Calculated properties

compound; space group; case; method; remark; result; measured
KSrZr2O6; P4/mmm; -; SevenNet-0 (machine-learned potential); -; lowest ω_opt(Γ) (< 0 if imaginary) -81.40 1/cm; -
SrMg2Zn2; C2/m; -; MACE-MPA-0 (machine-learned potential); -; lowest ω_opt(Γ) (< 0 if imaginary) 74.89 1/cm; -
β-HfMo2O8; C2/c; -1% biaxial strain in the (001) plane; HSE06; -; lowest ω_opt(Γ) (< 0 if imaginary) 68.89 1/cm; -
ordered Cd0.4Hg0.6S0.2Te0.8; Cm; -0.8% uniaxial strain parallel to [010]; Stillinger-Weber (force field); -; lowest ω_opt(Γ) (< 0 if imaginary) 37.62 1/cm; -
CdY3C; Pm-3m; -; PBEsol; -; lowest ω_opt(Γ) (< 0 if imaginary) 85.48 1/cm; -
Ba2NiHg; R3m; keeping the Ba2NiZn lattice; r²SCAN; -; lowest ω_opt(Γ) (< 0 if imaginary) 43.46 1/cm; -
ordered Cd0.5Zn0.5Se0.5Te0.5; I212121; under 4 GPa pressure; PBEsol; -; lowest ω_opt(Γ) (< 0 if imaginary) 32.99 1/cm; -
Cu2HgTe2; Pmmn; -; PBEsol; -; lowest ω_opt(Γ) (< 0 if imaginary) 22.59 1/cm; -
MgZr3Pt2PdAl2; Amm2; -; PBEsol; -; lowest ω_opt(Γ) (< 0 if imaginary) 100.7 1/cm; -
MgAl2Se4; R-3m; -; vdW-DF3-opt2; -; lowest ω_opt(Γ) (< 0 if imaginary) 39.76 1/cm; -
ordered Zn2AsI0.5Br0.5; I-4; -; r²SCAN; -; "lowest ω_opt(Γ) (< 0 if imaginary) 30.91 1/cm; average high-frequency dielectric constant 6.654; isotropically averaged refractive index n(λ → ∞) 2.580"; -
Pd6AgAu3Sb2; Cm; -; r²SCAN; doubtful: it relaxed to a cell whose proportions differ from the given one's by over 8%; lowest ω_opt(Γ) (< 0 if imaginary) 29.29 1/cm; -
A15 V3Ir; Pm-3n; -3% uniaxial strain along [001]; PBEsol; -; lowest ω_opt(Γ) (< 0 if imaginary) 134.9 1/cm; -
ordered CdS0.5Se0.5; P-4m2; -; PET-MAD-S 1.6 (machine-learned potential); -; lowest ω_opt(Γ) (< 0 if imaginary) 38.90 1/cm; -
TeF6; Im-3m; under 8 GPa pressure; rVV10; -; lowest ω_opt(Γ) (< 0 if imaginary) -131.7 1/cm; -
Cu2CdSiSe4; Pmn21; +2% uniaxial strain along [100]; r²SCAN; -; lowest ω_opt(Γ) (< 0 if imaginary) 40.33 1/cm; -
K3SbSe3; R3m; -; SevenNet-0 (machine-learned potential); -; lowest ω_opt(Γ) (< 0 if imaginary) 49.16 1/cm; -
InAu2Bi; Pm; -; r²SCAN; doubtful: it relaxed to a cell whose proportions differ from the given one's by over 8%; lowest ω_opt(Γ) (< 0 if imaginary) 36.06 1/cm; -
Ti2Sn3S7Se3; P3m1; -; rVV10; -; lowest ω_opt(Γ) (< 0 if imaginary) 15.17 1/cm; -
NbS2Cl2; C2/m; keeping the NbSe2Cl2 lattice; r2SCAN+D3(BJ); -; lowest ω_opt(Γ) (< 0 if imaginary) 84.00 1/cm; -
CsScCdF6; P312; -; r²SCAN; -; "lowest ω_opt(Γ) (< 0 if imaginary) 58.86 1/cm; average high-frequency dielectric constant 2.034; isotropically averaged refractive index n(λ → ∞) 1.426; linear birefringence (e-ray index minus o-ray index) -0.047"; -
ordered InP0.8Sb0.2; Cm; -; MACE-MPA-0 (machine-learned potential); -; lowest ω_opt(Γ) (< 0 if imaginary) 49.02 1/cm; -
ZrO2; Pca21; +1% biaxial strain in the (010) plane; PBEsol; -; "lowest ω_opt(Γ) (< 0 if imaginary) 122.2 1/cm; average high-frequency dielectric constant 5.514; isotropically averaged refractive index n(λ → ∞) 2.348"; "unstrained ZrO2 (phase not stated): refractive index 2.19; unstrained ZrO2 (tetragonal, P42/nmc): electronic permittivity 4.9 (orientation average)"
ZnTe; P6422; +2.25% uniaxial strain parallel to [0001]; HSE06; -; lowest ω_opt(Γ) (< 0 if imaginary) 50.26 1/cm; -
litharge (PbO); -; -; optB88-vdW; -; lowest ω_opt(Γ) (< 0 if imaginary) 81.79 1/cm; -
ordered Mg2RhSn0.5Ge0.5; P-6m2; -; PBEsol; -; lowest ω_opt(Γ) (< 0 if imaginary) 78.48 1/cm; -
SrAgSi3; I4mm; (110) plane strained biaxially by +2.4%, remaining dimensions unchanged; PET-MAD-S 1.6 (machine-learned potential); -; lowest ω_opt(Γ) (< 0 if imaginary) 82.10 1/cm; -
α-V2O5; Pmmn; biaxial ε∥ = -1%, (001) plane; r²SCAN; -; "lowest ω_opt(Γ) (< 0 if imaginary) 66.17 1/cm; average high-frequency dielectric constant 4.890; isotropically averaged refractive index n(λ → ∞) 2.211"; unstrained V2O5 (Pmmn): electronic permittivity 4, refractive index 2.42
ordered Hg0.25Zn0.75Te; R3m; -; r²SCAN; -; lowest ω_opt(Γ) (< 0 if imaginary) 22.45 1/cm; -
AgAuSn; F-43m; -; SevenNet-0 (machine-learned potential); -; lowest ω_opt(Γ) (< 0 if imaginary) 83.21 1/cm; -
TaNbWMo; F-43m; -; PET-OMat-S (machine-learned potential); -; lowest ω_opt(Γ) (< 0 if imaginary) 164.2 1/cm; -
Ta4Nb4MnFe; Cmmm; +1.6% uniaxial strain parallel to [010]; MACE-MPA-0 (machine-learned potential); -; lowest ω_opt(Γ) (< 0 if imaginary) 69.00 1/cm; -